Within RPBE, the (01-12) surface of Zr5Ga2C3 (R-3m) is found to have a RPBE-calculated oxygen adsorption energy ΔE_O* of -2.00 eV. Within RPBE, a (110)-oriented surface of V₄Cr₅ (I4/mmm, no. 139) is found to have a RPBE-calculated oxygen adsorption energy ΔE_O* of -2.29 eV, a RPBE-calculated carbon adsorption energy ΔE_C* of 0.98 eV and a difference in energy of adsorption (C minus O) at the GGA-RPBE level of 3.27 eV. Ag₅Au₅Zn₂ (C2/m, no. 12) was studied in RPBE (remark: +0.72 eV on another face), where its RPBE-calculated oxygen adsorption energy ΔE_O* equals 1.13 eV. A (010)-oriented surface of YTi₄N₅ (Immm, no. 71) was studied in RPBE, where its RPBE-calculated oxygen adsorption energy ΔE_O* equals -0.90 eV.